Computed values

With r2SCAN+D3(BJ), we obtain for Pt2V2Se7Te [No. 156] (FM state) a volume of 21.8 A^3/atom.